Relaxed structures from a DFT study of these cases:
- Si(NCO)4 adsorbed on a full inhibitor layer of butanethiol (bound by BuSH → C4H9S* + ½ H2; 6.1 per nm²) on bare Cu(111)
- the reaction [C4H9S]* + Si(NCO)4 → NCO* + [C4H9S]Si(NCO)3 at a full inhibitor layer of butanethiol (bound by BuSH → C4H9S* + ½ H2; 6.1 per nm²) on bare Cu(111)
- the reaction Si(NCO)4 → Si(NCO)3* + NCO* at a full inhibitor layer of butanethiol (bound by BuSH → C4H9S* + ½ H2; 6.1 per nm²) on bare Cu(111)
- Si(NCO)4 adsorbed on a full inhibitor layer of butanethiol (bound by BuSH → C4H9S* + ½ H2; 6.1 per nm²), less one molecule per cell, on bare Cu(111)
- the reaction [C4H9S]* + Si(NCO)4 → NCO* + [C4H9S]Si(NCO)3 at a full inhibitor layer of butanethiol (bound by BuSH → C4H9S* + ½ H2; 6.1 per nm²), less one molecule per cell, on bare Cu(111)
- the reaction Si(NCO)4 → Si(NCO)3* + NCO* at a full inhibitor layer of butanethiol (bound by BuSH → C4H9S* + ½ H2; 6.1 per nm²), less one molecule per cell, on bare Cu(111)

They can include metastable forms and reference structures, such as a clean host or a free molecule. Learned potentials proposed many of the starting structures, and made any amorphous part.

A slab (C36Cu108H72N4O4S8Si), relaxed in r2SCAN+rVV10 with the first 54 atoms held:
233
Lattice="13.0813 0 0 -6.5407 11.3288 0 0 0 30" pbc="T T F"
Cu 2.907 0 6
Cu 7.267 0 6
Cu 11.628 0 6
Cu 0.727 1.259 6
Cu 5.087 1.259 6
Cu 9.448 1.259 6
Cu -1.454 2.518 6
Cu 2.907 2.518 6
Cu 7.267 2.518 6
Cu 0.727 3.776 6
Cu 5.087 3.776 6
Cu 9.448 3.776 6
Cu -1.454 5.035 6
Cu 2.907 5.035 6
Cu 7.267 5.035 6
Cu -3.634 6.294 6
Cu 0.727 6.294 6
Cu 5.087 6.294 6
Cu -1.454 7.553 6
Cu 2.907 7.553 6
Cu 7.267 7.553 6
Cu -3.634 8.811 6
Cu 0.727 8.811 6
Cu 5.087 8.811 6
Cu -5.814 10.07 6
Cu -1.453 10.07 6
Cu 2.907 10.07 6
Cu 1.454 0 8.056
Cu 5.814 0 8.056
Cu 10.174 0 8.056
Cu -0.727 1.259 8.056
Cu 3.634 1.259 8.056
Cu 7.994 1.259 8.056
Cu 1.454 2.518 8.056
Cu 5.814 2.518 8.056
Cu 10.174 2.518 8.056
Cu -0.727 3.776 8.056
Cu 3.634 3.776 8.056
Cu 7.994 3.776 8.056
Cu -2.907 5.035 8.056
Cu 1.454 5.035 8.056
Cu 5.814 5.035 8.056
Cu -0.727 6.294 8.056
Cu 3.634 6.294 8.056
Cu 7.994 6.294 8.056
Cu -2.907 7.553 8.056
Cu 1.454 7.553 8.056
Cu 5.814 7.553 8.056
Cu -5.087 8.811 8.056
Cu -0.727 8.811 8.056
Cu 3.634 8.811 8.056
Cu -2.907 10.07 8.056
Cu 1.454 10.07 8.056
Cu 5.814 10.07 8.056
Cu 2.159 1.248 10.112
Cu 6.527 1.241 10.122
Cu 10.894 1.243 10.114
Cu -0.012 2.505 10.073
Cu 4.354 2.519 10.119
Cu 8.712 2.524 10.101
Cu 2.183 3.742 10.093
Cu 6.522 3.729 10.117
Cu 10.895 3.746 10.098
Cu -0.036 5.026 10.082
Cu 4.357 5.016 10.097
Cu 8.725 5.023 10.102
Cu -2.187 6.297 10.092
Cu 2.184 6.293 10.089
Cu 6.526 6.29 10.096
Cu -0.005 7.546 10.074
Cu 4.357 7.52 10.105
Cu 8.722 7.525 10.1
Cu -2.189 8.805 10.133
Cu 2.171 8.796 10.133
Cu 6.524 8.793 10.127
Cu -4.368 10.051 10.078
Cu 0.005 10.074 10.111
Cu 4.363 10.062 10.091
Cu -2.184 11.319 10.102
Cu 2.176 11.305 10.096
Cu 6.542 11.305 10.099
Cu 0.692 1.282 12.141
Cu 5.115 1.294 12.136
Cu 9.458 1.267 12.098
Cu 0.719 3.799 12.082
Cu -1.444 5.023 12.127
Cu 2.859 5.007 12.095
Cu 7.291 5.005 12.063
Cu 0.726 6.252 12.083
Cu -1.434 7.48 12.138
Cu 7.267 7.458 12.146
Cu -3.631 8.798 12.143
Cu 0.727 8.787 12.145
Cu 5.077 8.774 12.137
Cu -5.832 10.1 12.135
Cu -1.459 10.142 12.147
Cu 2.913 10.125 12.137
Cu -3.693 11.276 12.09
Cu 7.305 2.546 12.196
Cu -1.437 2.558 12.16
Cu 2.847 2.559 12.192
Cu 9.472 3.74 12.179
Cu 5.084 3.782 12.21
Cu -3.614 6.303 12.168
Cu 5.093 6.277 12.171
Cu 2.875 7.444 12.17
Cu 0.767 11.306 12.178
Cu 5.089 11.271 12.151
S 3.646 1.242 13.844
S -0.826 8.792 13.883
S 3.524 8.802 13.874
S 7.912 8.767 13.888
S 12.195 1.244 13.954
S 10.114 5.033 14.004
S 7.343 1.25 14.053
S 5 5.093 14.091
H 7.122 4.119 14.716
H 7.217 5.887 14.657
H -0.858 4.151 14.822
H -0.89 5.925 14.897
H 9.457 0.467 14.959
C 6.606 5.043 14.994
H 1.138 0.485 15.054
H 9.316 2.231 15.058
C -1.462 5.017 15.105
C 8.782 1.288 15.211
H 0.95 2.245 15.156
H 5.205 7.795 15.247
H 0.977 7.896 15.207
H 5.364 9.564 15.218
C 0.428 1.289 15.26
H 4.846 2.713 15.275
H -3.534 7.692 15.275
C 0.31 8.75 15.342
C 4.658 8.738 15.331
H -3.319 9.453 15.261
H 0.907 9.664 15.291
C -4.054 8.651 15.359
C 4.028 2.017 15.465
O 1.871 5.319 15.631
H 3.144 2.593 15.753
H 5.276 0.434 16.169
C 4.394 0.986 16.51
C -1.919 4.932 16.549
C 6.399 5.102 16.496
H 12.299 0.191 16.638
H 3.581 0.258 16.618
C -0.232 1.139 16.615
C 8.252 1.17 16.631
H -1.12 7.758 16.601
C -0.496 8.66 16.623
C -4.858 8.766 16.64
C 3.862 8.834 16.618
H -5.4 9.72 16.64
H 3.28 9.764 16.614
H 7.735 0.209 16.749
H -0.986 1.924 16.741
H 10.496 4.069 16.65
C 2.342 5.225 16.69
H 3.131 8.019 16.656
H 7.458 7.982 16.671
H -1.187 9.507 16.674
H 7.489 1.941 16.793
H 5.726 4.298 16.814
H -2.527 5.81 16.791
H 5.9 6.04 16.77
H 8.218 4.05 16.903
H 8.395 5.782 16.854
C 7.737 4.984 17.212
H -0.142 3.97 17.292
H 9.866 2.25 17.544
H 10.088 0.518 17.551
C -0.794 4.806 17.57
H -0.174 5.709 17.55
H 1.497 0.389 17.66
C 9.337 1.303 17.693
H 5.501 2.358 17.739
C 0.748 1.18 17.783
H 1.303 2.126 17.768
N 2.862 5.126 17.77
H 1.11 7.832 17.803
H -3.169 9.415 17.795
H 5.549 9.529 17.762
C 4.67 1.654 17.853
H -3.482 7.699 17.906
H 5.245 7.816 17.918
C 0.382 8.649 17.869
C -3.974 8.679 17.88
C 4.746 8.791 17.862
H 0.974 9.571 17.902
H 3.798 2.254 18.131
H 5.849 0.039 18.666
C 7.632 5.039 18.726
C 4.993 0.655 18.952
H -2.024 3.726 18.991
C -1.35 4.587 18.972
H 12.505 0.106 19.123
C 0.03 1.016 19.117
C 8.779 1.248 19.108
H 6.952 4.27 19.103
H 7.25 6.009 19.053
C -0.43 8.505 19.149
C 3.969 9.053 19.144
H 3.498 10.039 19.118
H -2.394 11.317 19.14
H 8.603 4.892 19.204
H -0.897 7.519 19.207
C -4.738 8.909 19.177
H -1.23 9.244 19.195
H -5.165 9.914 19.207
H 8.261 0.303 19.293
H -0.643 1.857 19.303
H 8.059 2.053 19.274
H -1.924 5.454 19.311
H 7.519 8.201 19.288
H 3.171 8.319 19.284
Si 2.864 5.079 19.447
H -0.561 4.4 19.703
H 5.243 1.145 19.895
H 9.569 1.344 19.857
H 0.725 0.947 19.955
N 2.5 3.515 19.979
N 4.402 5.517 19.98
H 0.191 8.642 20.036
H -4.089 8.798 20.049
H 4.619 9.022 20.021
N 1.706 6.145 20.075
C 5.125 6.222 20.63
C 2.69 2.603 20.739
C 0.915 6.273 20.976
O 5.876 6.868 21.24
O 2.823 1.688 21.445
O 0.137 6.455 21.82

A slab (C36Cu108H72N4O4S8Si), relaxed in r2SCAN+rVV10 with the first 54 atoms held:
233
Lattice="13.0813 0 0 -6.5407 11.3288 0 0 0 30" pbc="T T F"
Cu 2.907 0 6
Cu 7.267 0 6
Cu 11.628 0 6
Cu 0.727 1.259 6
Cu 5.087 1.259 6
Cu 9.448 1.259 6
Cu -1.454 2.518 6
Cu 2.907 2.518 6
Cu 7.267 2.518 6
Cu 0.727 3.776 6
Cu 5.087 3.776 6
Cu 9.448 3.776 6
Cu -1.454 5.035 6
Cu 2.907 5.035 6
Cu 7.267 5.035 6
Cu -3.634 6.294 6
Cu 0.727 6.294 6
Cu 5.087 6.294 6
Cu -1.454 7.553 6
Cu 2.907 7.553 6
Cu 7.267 7.553 6
Cu -3.634 8.811 6
Cu 0.727 8.811 6
Cu 5.087 8.811 6
Cu -5.814 10.07 6
Cu -1.453 10.07 6
Cu 2.907 10.07 6
Cu 1.454 0 8.056
Cu 5.814 0 8.056
Cu 10.174 0 8.056
Cu -0.727 1.259 8.056
Cu 3.634 1.259 8.056
Cu 7.994 1.259 8.056
Cu 1.454 2.518 8.056
Cu 5.814 2.518 8.056
Cu 10.174 2.518 8.056
Cu -0.727 3.776 8.056
Cu 3.634 3.776 8.056
Cu 7.994 3.776 8.056
Cu -2.907 5.035 8.056
Cu 1.454 5.035 8.056
Cu 5.814 5.035 8.056
Cu -0.727 6.294 8.056
Cu 3.634 6.294 8.056
Cu 7.994 6.294 8.056
Cu -2.907 7.553 8.056
Cu 1.454 7.553 8.056
Cu 5.814 7.553 8.056
Cu -5.087 8.811 8.056
Cu -0.727 8.811 8.056
Cu 3.634 8.811 8.056
Cu -2.907 10.07 8.056
Cu 1.454 10.07 8.056
Cu 5.814 10.07 8.056
Cu 2.179 1.245 10.11
Cu 6.534 1.248 10.123
Cu 10.884 1.246 10.115
Cu 0.004 2.511 10.093
Cu 4.348 2.507 10.079
Cu 8.719 2.524 10.094
Cu 2.159 3.758 10.146
Cu 6.534 3.766 10.115
Cu 10.909 3.759 10.102
Cu -0.011 5.03 10.132
Cu 4.346 5.022 10.103
Cu 8.706 5.024 10.107
Cu -2.184 6.266 10.138
Cu 2.174 6.287 10.098
Cu 6.543 6.286 10.109
Cu 0.002 7.52 10.094
Cu 4.366 7.515 10.107
Cu 8.719 7.529 10.084
Cu -2.184 8.792 10.12
Cu 2.177 8.793 10.123
Cu -4.38 10.067 10.131
Cu -0.001 10.069 10.092
Cu 4.355 10.056 10.062
Cu -2.188 11.302 10.091
Cu 2.173 11.316 10.087
Cu 6.544 11.305 10.118
Cu 6.546 8.821 10.151
Cu 0.771 1.304 12.12
Cu 5.109 1.256 12.112
Cu 9.449 1.282 12.144
Cu 11.631 2.467 12.126
Cu 7.267 2.565 12.137
Cu 5.03 3.701 12.113
Cu 9.476 3.758 12.141
Cu 2.921 5.001 12.127
Cu 9.407 6.343 12.146
Cu -1.441 7.449 12.149
Cu 7.242 7.529 12.136
Cu -3.613 8.804 12.122
Cu 0.727 8.799 12.109
Cu 5.082 8.786 12.111
Cu -1.447 10.112 12.132
Cu 2.879 10.114 12.109
Cu -3.62 11.271 12.15
Cu 5.007 11.287 12.097
Cu 2.875 2.557 12.172
Cu 0.675 3.77 12.239
Cu -1.404 4.956 12.234
Cu 7.329 5.039 12.17
Cu 0.73 6.281 12.181
Cu 5.114 6.271 12.17
Cu 2.927 7.522 12.162
Cu 0.725 11.292 12.162
Cu -5.847 10.148 12.346
N 2.215 6.115 13.62
S -0.19 0.432 13.909
S 3.703 1.188 13.877
S 8.042 1.185 13.921
S 5.833 4.882 13.87
S 9.962 5.081 13.916
S -4.924 8.6 13.933
S -0.754 8.826 13.852
S 3.705 8.985 13.901
Si 0.171 4.111 14.477
C 2.501 6.248 14.781
H 5.467 0.131 15.113
H 8.071 4.197 15.113
H 5.642 9.702 15.094
H 5.433 7.965 15.182
H 1.069 8.134 15.242
H 0.948 9.894 15.155
C 4.827 0.985 15.337
H 9.995 1.353 15.337
N -1.007 3.088 15.341
N -0.176 5.663 15.294
H -3.223 7.569 15.283
C 4.916 8.915 15.29
C 0.381 8.974 15.304
H -3.103 9.332 15.297
H -4.98 11.013 15.348
H 2.827 11.038 15.265
C 9.083 0.753 15.4
H 5.449 1.882 15.352
H 9.556 3.298 15.429
N 1.631 3.654 15.391
C 9.126 4.294 15.369
C -3.795 8.493 15.399
C 0.795 0.45 15.474
H 1.283 1.421 15.474
C 5.789 5.474 15.623
H 4.979 6.193 15.677
H 6.739 5.993 15.776
O 2.761 6.382 15.925
H 4.645 3.84 16.416
C -1.164 3.069 16.535
C 2.027 3.748 16.522
C -0.21 5.827 16.488
C 4.035 0.813 16.62
H 12.084 0.764 16.635
H 6.379 3.659 16.628
C 9.374 5.08 16.643
H 8.841 6.032 16.597
H -1.071 8.113 16.629
H 3.247 8.552 16.588
C -0.394 8.969 16.604
C 4.213 9.056 16.629
H -1.036 9.852 16.648
H -3.041 11.186 16.596
C -0.046 0.236 16.718
H 7.408 0.347 16.664
C 8.292 0.99 16.674
H 3.269 1.587 16.685
H 7.912 2.017 16.681
C 5.561 4.385 16.655
H -2.645 5.33 16.717
H 7.773 7.744 16.738
C -4.569 8.552 16.701
H -5.147 9.477 16.739
H 4.015 10.112 16.81
H 6.231 10.515 16.803
H 5.364 7.483 17.507
O 2.464 3.783 17.612
O -0.272 6.009 17.645
O -1.347 3.019 17.692
H 1.194 8.057 17.719
H 5.671 0.106 17.836
H 5.463 1.834 17.847
H 9.401 3.315 17.849
C 5.008 8.472 17.793
C 0.539 8.928 17.812
H 1.194 9.803 17.79
C 9.097 0.741 17.949
C 4.913 0.891 17.865
H 10.009 1.345 17.929
H 0.978 1.709 17.923
H 7.881 4.174 17.906
C 8.963 4.31 17.896
H -3.09 7.55 17.913
C -3.664 8.482 17.927
H -2.925 9.286 17.876
C 0.688 0.657 17.988
C 5.439 5.033 18.038
H 4.545 5.662 18.033
H 5.907 9.062 17.985
H 2.889 11.031 17.975
H 1.623 0.094 18.056
H 6.294 5.704 18.187
H 3.317 7.719 18.92
C 4.184 8.369 19.068
C -0.197 8.864 19.144
C -0.138 0.44 19.25
C 4.122 0.779 19.161
C 8.312 1.033 19.221
H 12.037 1.045 19.227
H 3.335 1.534 19.21
H 7.951 2.063 19.237
H 4.458 3.459 19.15
C 5.351 4.076 19.216
C 9.41 4.979 19.187
H -2.589 5.132 19.188
H -0.816 7.967 19.2
C -4.446 8.594 19.229
H 7.444 0.375 19.31
H 6.221 3.418 19.275
H 8.93 5.949 19.323
H 7.845 7.84 19.283
H -4.926 9.571 19.318
H -0.847 9.731 19.288
H -2.895 11.128 19.253
H 3.813 9.349 19.382
H 6.106 10.723 19.362
H 4.774 7.959 19.891
H 4.773 0.913 20.028
H 0.508 8.837 19.977
H 0.429 0.721 20.14
H 8.935 0.884 20.105
H 9.157 4.362 20.052
H -3.796 8.461 20.096
H 5.299 4.637 20.152

A slab (C36Cu108H72N4O4S8Si), relaxed in r2SCAN+rVV10 with the first 54 atoms held:
233
Lattice="13.0813 0 0 -6.5407 11.3288 0 0 0 30" pbc="T T F"
Cu 2.907 0 6
Cu 7.267 0 6
Cu 11.628 0 6
Cu 0.727 1.259 6
Cu 5.087 1.259 6
Cu 9.448 1.259 6
Cu -1.454 2.518 6
Cu 2.907 2.518 6
Cu 7.267 2.518 6
Cu 0.727 3.776 6
Cu 5.087 3.776 6
Cu 9.448 3.776 6
Cu -1.454 5.035 6
Cu 2.907 5.035 6
Cu 7.267 5.035 6
Cu -3.634 6.294 6
Cu 0.727 6.294 6
Cu 5.087 6.294 6
Cu -1.454 7.553 6
Cu 2.907 7.553 6
Cu 7.267 7.553 6
Cu -3.634 8.811 6
Cu 0.727 8.811 6
Cu 5.087 8.811 6
Cu -5.814 10.07 6
Cu -1.453 10.07 6
Cu 2.907 10.07 6
Cu 1.454 0 8.056
Cu 5.814 0 8.056
Cu 10.174 0 8.056
Cu -0.727 1.259 8.056
Cu 3.634 1.259 8.056
Cu 7.994 1.259 8.056
Cu 1.454 2.518 8.056
Cu 5.814 2.518 8.056
Cu 10.174 2.518 8.056
Cu -0.727 3.776 8.056
Cu 3.634 3.776 8.056
Cu 7.994 3.776 8.056
Cu -2.907 5.035 8.056
Cu 1.454 5.035 8.056
Cu 5.814 5.035 8.056
Cu -0.727 6.294 8.056
Cu 3.634 6.294 8.056
Cu 7.994 6.294 8.056
Cu -2.907 7.553 8.056
Cu 1.454 7.553 8.056
Cu 5.814 7.553 8.056
Cu -5.087 8.811 8.056
Cu -0.727 8.811 8.056
Cu 3.634 8.811 8.056
Cu -2.907 10.07 8.056
Cu 1.454 10.07 8.056
Cu 5.814 10.07 8.056
Cu 2.176 1.245 10.109
Cu 6.535 1.244 10.105
Cu 10.888 1.233 10.111
Cu 0.004 2.502 10.092
Cu 4.342 2.507 10.076
Cu 8.713 2.513 10.081
Cu 6.528 3.763 10.112
Cu 10.894 3.756 10.091
Cu -0.005 5.021 10.103
Cu 4.331 5.022 10.079
Cu 8.708 5.02 10.113
Cu -2.188 6.276 10.118
Cu 2.17 6.281 10.078
Cu 6.545 6.285 10.081
Cu -0.001 7.524 10.089
Cu 4.364 7.531 10.108
Cu 8.724 7.518 10.093
Cu -2.19 8.796 10.12
Cu 2.178 8.801 10.125
Cu 4.356 10.049 10.096
Cu -4.384 10.057 10.125
Cu -0.009 10.06 10.086
Cu -2.191 11.301 10.087
Cu 2.179 11.295 10.091
Cu 6.544 11.298 10.122
Cu 2.156 3.751 10.156
Cu 6.54 8.817 10.167
Cu 0.753 1.298 12.132
Cu 5.111 1.27 12.088
Cu 9.446 1.255 12.117
Cu 11.611 2.486 12.104
Cu 7.247 2.577 12.13
Cu 5.006 3.736 12.099
Cu 9.441 3.729 12.138
Cu -1.418 4.99 12.137
Cu 2.894 5.006 12.136
Cu 0.707 6.278 12.147
Cu 5.104 6.271 12.107
Cu -1.446 7.481 12.142
Cu 2.91 7.516 12.118
Cu 7.256 7.507 12.12
Cu -3.62 8.8 12.128
Cu 0.73 8.799 12.113
Cu -1.461 10.125 12.145
Cu -3.628 11.281 12.132
Cu 0.724 11.277 12.12
Cu 5.031 11.306 12.123
Cu 2.864 2.56 12.196
Cu 0.647 3.763 12.237
Cu 7.318 5.052 12.16
Cu -3.632 6.317 12.189
Cu 5.094 8.781 12.186
Cu 2.895 10.096 12.181
Cu -5.826 10.114 12.359
N 2.186 6.193 13.582
S -0.054 0.328 13.948
S 3.745 1.253 13.866
S 7.966 1.284 13.857
S 5.803 4.954 13.857
S 9.895 4.968 13.937
S -0.706 8.891 13.866
S -4.912 8.507 13.957
S 3.726 9.001 13.979
Si 0.194 4.019 14.477
C 2.302 6.357 14.769
H 4.623 6.632 15.131
H 0.927 10.125 15.114
H 9.773 0.528 15.243
H 5.672 0.729 15.188
H 9.699 2.292 15.182
H 5.286 2.455 15.24
N -0.279 5.564 15.206
H -3.085 7.584 15.237
C 4.865 1.449 15.33
C 9.103 1.387 15.314
H 8.131 4.059 15.292
H 8.103 5.825 15.265
C 5.508 6.033 15.327
C 0.35 9.227 15.349
H -3.156 9.344 15.345
H -4.778 10.935 15.336
N -0.912 2.946 15.374
N 1.679 3.692 15.407
C 8.746 4.956 15.386
H 6.36 6.716 15.37
C -3.754 8.432 15.404
H 1.041 8.39 15.421
H 4.873 10.536 15.4
C 0.989 0.359 15.484
H 1.459 1.339 15.459
C 4.571 9.502 15.541
H 5.478 8.893 15.591
O 2.404 6.509 15.933
C -0.411 5.955 16.334
H 4.522 4.505 16.459
H 7.671 0.485 16.622
C 4.128 1.245 16.636
C 8.293 1.384 16.596
H 7.595 2.228 16.588
C -0.925 2.969 16.581
C 2 3.894 16.55
C 5.372 5.182 16.573
H -1.21 8.546 16.644
C -0.484 9.357 16.608
H -1.058 10.288 16.582
H 3.74 0.222 16.683
H 3.258 1.898 16.67
H 10.251 4.184 16.686
H 6.26 4.55 16.676
C 9.53 4.998 16.682
H -2.968 5.919 16.727
H 8.011 7.392 16.745
C -4.528 8.34 16.705
H 3.237 8.31 16.723
H 7.794 9.123 16.726
H 2.843 10.009 16.695
C 0.223 0.144 16.777
H 12.357 0.687 16.758
C 3.678 9.305 16.752
H 6.491 10.425 16.877
O -0.573 6.378 17.417
O 2.366 4.041 17.655
H 4.25 6.579 17.744
H 9.876 0.606 17.823
C 9.169 1.441 17.844
C 5.01 1.523 17.85
H 9.778 2.345 17.817
H 5.445 2.523 17.752
O -0.958 2.985 17.753
C 5.189 6.026 17.829
H 1.002 8.4 17.818
H 5.851 0.825 17.856
H 1.377 1.597 17.871
H 8.075 3.97 17.886
C 8.666 4.889 17.933
H 5.988 6.776 17.876
H -2.872 7.7 17.931
C -3.641 8.477 17.938
C 0.382 9.298 17.863
H -3.103 9.429 17.886
H 1.073 10.145 17.864
C 1.04 0.565 17.997
H 7.94 5.707 17.956
H -4.594 11.283 18.04
H 5.322 8.864 18.067
C 4.414 9.478 18.08
H 4.751 10.508 18.191
C 8.38 1.409 19.148
H 4.366 4.479 19.1
C 5.184 5.201 19.109
H 7.794 0.493 19.245
C 4.257 1.429 19.17
H 3.437 2.149 19.206
H 7.684 2.249 19.213
H 10.19 4.057 19.235
H 6.121 4.651 19.23
C 9.497 4.9 19.21
H 3.181 8.085 19.208
C -4.435 8.412 19.234
H -1.039 8.402 19.226
C -0.416 9.295 19.158
H -1.067 10.17 19.232
H 3.83 0.433 19.316
C 0.291 0.457 19.319
H -0.601 1.086 19.313
H -2.985 5.81 19.281
H 8.116 7.462 19.331
C 3.57 9.103 19.291
H -5.176 9.211 19.277
H 2.716 9.774 19.4
H 6.519 10.762 19.53
H 9.051 1.467 20.007
H 4.922 1.63 20.013
H 5.057 5.84 19.986
H 0.249 9.302 20.024
H 0.926 0.786 20.144
H 8.86 4.845 20.096
H -3.782 8.516 20.103
H 4.157 9.165 20.209

A slab (C32Cu108H72S8), relaxed in r2SCAN+rVV10 with the first 54 atoms held:
220
Lattice="13.0813 0 0 -6.5407 11.3288 0 0 0 27.5" pbc="T T F"
Cu 2.907 0 6
Cu 7.267 0 6
Cu 11.628 0 6
Cu 0.727 1.259 6
Cu 5.087 1.259 6
Cu 9.448 1.259 6
Cu -1.454 2.518 6
Cu 2.907 2.518 6
Cu 7.267 2.518 6
Cu 0.727 3.776 6
Cu 5.087 3.776 6
Cu 9.448 3.776 6
Cu -1.454 5.035 6
Cu 2.907 5.035 6
Cu 7.267 5.035 6
Cu -3.634 6.294 6
Cu 0.727 6.294 6
Cu 5.087 6.294 6
Cu -1.454 7.553 6
Cu 2.907 7.553 6
Cu 7.267 7.553 6
Cu -3.634 8.811 6
Cu 0.727 8.811 6
Cu 5.087 8.811 6
Cu -5.814 10.07 6
Cu -1.453 10.07 6
Cu 2.907 10.07 6
Cu 1.454 0 8.055
Cu 5.814 0 8.055
Cu 10.174 0 8.055
Cu -0.727 1.259 8.055
Cu 3.634 1.259 8.055
Cu 7.994 1.259 8.055
Cu 1.454 2.518 8.055
Cu 5.814 2.518 8.055
Cu 10.174 2.518 8.055
Cu -0.727 3.776 8.055
Cu 3.634 3.776 8.055
Cu 7.994 3.776 8.055
Cu -2.907 5.035 8.055
Cu 1.454 5.035 8.055
Cu 5.814 5.035 8.055
Cu -0.727 6.294 8.055
Cu 3.634 6.294 8.055
Cu 7.994 6.294 8.055
Cu -2.907 7.553 8.055
Cu 1.454 7.553 8.055
Cu 5.814 7.553 8.055
Cu -5.087 8.811 8.055
Cu -0.727 8.811 8.055
Cu 3.634 8.811 8.055
Cu -2.907 10.07 8.055
Cu 1.454 10.07 8.055
Cu 5.814 10.07 8.055
Cu 2.165 1.241 10.137
Cu 6.528 1.247 10.127
Cu 10.887 1.261 10.128
Cu -0.013 2.501 10.091
Cu 4.353 2.513 10.096
Cu 8.716 2.532 10.108
Cu 2.18 3.743 10.094
Cu 6.53 3.761 10.125
Cu 10.892 3.753 10.136
Cu -0.015 5.026 10.079
Cu 4.346 5.022 10.073
Cu 8.7 5.024 10.124
Cu -2.187 6.289 10.106
Cu 2.181 6.303 10.084
Cu 6.541 6.291 10.097
Cu -0.008 7.544 10.08
Cu 4.364 7.534 10.107
Cu 8.722 7.523 10.098
Cu -2.19 8.795 10.141
Cu 2.175 8.811 10.139
Cu 6.528 8.805 10.129
Cu -4.361 10.06 10.095
Cu 0.002 10.063 10.097
Cu 4.356 10.063 10.091
Cu -2.179 11.306 10.093
Cu 2.184 11.315 10.098
Cu 6.546 11.31 10.103
Cu 5.079 1.267 12.136
Cu 9.462 1.275 12.138
Cu 0.734 3.798 12.097
Cu 4.994 3.768 12.139
Cu -1.371 5.027 12.122
Cu 2.867 5.04 12.098
Cu 0.755 6.263 12.108
Cu 5.08 6.254 12.128
Cu 7.261 7.495 12.133
Cu -3.63 8.783 12.144
Cu -1.444 10.108 12.149
Cu -3.63 11.261 12.133
Cu 0.728 11.271 12.132
Cu 5.077 11.31 12.099
Cu 0.724 1.263 12.168
Cu -1.446 2.553 12.219
Cu 2.862 2.583 12.173
Cu 7.247 2.568 12.155
Cu 9.437 3.778 12.199
Cu 7.275 5.062 12.171
Cu -3.618 6.298 12.167
Cu -1.426 7.476 12.164
Cu 2.903 7.472 12.16
Cu 0.745 8.766 12.153
Cu 5.097 8.784 12.16
Cu -5.823 10.121 12.157
Cu 2.908 10.113 12.166
S 3.57 1.223 13.89
S 7.988 1.292 13.89
S -0.765 8.83 13.908
S 7.921 8.815 13.899
S 3.666 8.945 13.937
S -0.562 1.513 14.039
S 5.915 4.664 13.966
S 10.046 5.078 13.988
H 1.289 2.975 14.59
H 4.221 6.223 14.78
H -3.388 9.873 15.136
H 5.093 10.503 15.118
H 5.355 2.124 15.221
C 0.542 2.45 15.192
H 9.632 2.524 15.154
C 5.146 5.814 15.193
H 8.279 6.201 15.196
H 5.33 0.351 15.272
H 9.852 0.782 15.323
C 4.711 1.249 15.345
C 9.109 1.581 15.337
H 5.853 6.637 15.334
H -3.353 8.113 15.322
H 1.065 8.073 15.281
C -4.003 8.991 15.333
H 0.952 9.84 15.254
H 8.185 4.449 15.371
C 8.867 5.302 15.398
H 5.538 8.824 15.427
C 0.376 8.917 15.363
C 4.696 9.515 15.367
H -0.714 4.162 15.484
H 1.064 1.681 15.767
C -0.194 3.416 16.094
H 4.205 4.231 16.285
H 1.563 4.599 16.445
C 4.897 5.058 16.484
C 3.917 1.298 16.638
C 8.305 1.593 16.622
H 3.288 2.195 16.647
H 7.564 2.4 16.581
C -0.429 8.881 16.647
C -4.795 9.112 16.621
C 3.887 9.513 16.648
H -5.389 10.035 16.597
H 3.077 10.248 16.584
H 3.229 0.446 16.68
H 7.731 0.661 16.699
H -0.962 2.884 16.671
C 9.603 5.384 16.72
H -2.83 6.269 16.734
H -1.043 7.973 16.663
H 7.565 8.287 16.68
H -1.132 9.721 16.659
H 10.271 4.523 16.821
H 5.835 4.603 16.825
H 3.403 8.54 16.771
C 0.786 4.106 17.043
H 3.379 6.373 17.254
H -0.364 5.911 17.381
H 1.299 3.344 17.643
C 4.332 5.944 17.588
H 5.499 0.44 17.826
H 5.458 2.189 17.841
H 9.736 2.695 17.793
H 7.985 4.539 17.85
H 7.968 6.289 17.792
H 5.008 6.791 17.756
H -3.181 9.904 17.805
H 5.203 10.797 17.777
H 9.939 0.96 17.867
C 4.819 1.299 17.869
C 9.184 1.752 17.858
C 8.632 5.423 17.897
H 1.173 8.108 17.859
H -3.317 8.166 17.862
C 0.449 8.93 17.894
C -3.907 9.088 17.86
H 5.6 9.099 17.875
C 4.758 9.799 17.869
H 1.04 9.853 17.883
C 0.124 5.124 17.961
H -0.64 4.656 18.588
H 0.853 5.599 18.623
H 3.402 4.369 18.743
C 4.122 5.178 18.886
H 7.82 0.779 19.239
C 4.033 1.269 19.173
C 8.38 1.715 19.151
H 3.346 2.116 19.237
H 7.654 2.532 19.187
H 5.059 4.729 19.23
C 9.335 5.466 19.247
H -0.929 7.915 19.221
H 7.673 8.36 19.247
C -0.362 8.849 19.18
C -4.705 9.192 19.153
H -1.078 9.673 19.248
C 3.99 9.678 19.177
H -5.286 10.118 19.181
H 3.15 10.376 19.212
H 3.435 0.357 19.253
H -3.085 6.334 19.321
H 3.581 8.67 19.291
H 9.946 4.573 19.398
H 3.748 5.822 19.685
H 4.695 1.312 20.04
H 9.024 1.803 20.028
H -4.052 9.177 20.028
H 4.629 9.88 20.039
H 8.619 5.522 20.07
H 0.28 8.889 20.062
